{"formula": "C2H5* on dmpd-precovered Ru(0001) (1.3 dmpd/nm²)", "case": "1.59 nm² cell, dmpd: 2,4-dimethylpentadienyl", "xc": "RPBE//rev-vdW-DF2", "remark": "the same calculation in rev-vdW-DF2 missed its lab check on clean surfaces; the clean surface's cell may differ in width", "change in adsorption energy from the clean surface (positive if weaker) [eV]": 0.22}
{"formula": "HCHO on Mo(110) in the presence of preadsorbed Cp (2.3 × 10¹⁴ cm⁻²)", "case": "A = 1.75 nm²", "xc": "optB88-vdW//rev-vdW-DF2", "remark": "the same calculation in rev-vdW-DF2 missed its lab check on clean surfaces; the clean surface's cell may differ in width", "change in adsorption energy from the clean surface (positive if weaker) [eV]": 0.02}
{"formula": "HCO on Ir(111) in the presence of preadsorbed Cp (1.9 × 10¹⁴ cm⁻²)", "case": "A = 1.61 nm²", "xc": "optB88-vdW//rev-vdW-DF2", "remark": "the same calculation in rev-vdW-DF2 missed its lab check on clean surfaces; the layer has a lower arrangement that the search missed; the clean surface's cell may differ in width", "change in adsorption energy from the clean surface (positive if weaker) [eV]": 0.09}